[GGA-PBE] LaYAl2O6 (space group #123), pressurized to 7.5 GPa: volume = 10.3 A^3/atom
[PET-OMat-S (machine-learned potential)] Mo5Ag2 (space group Fmmm), -2.25% biaxial strain in the (001) plane: volume = 15.8 A^3/atom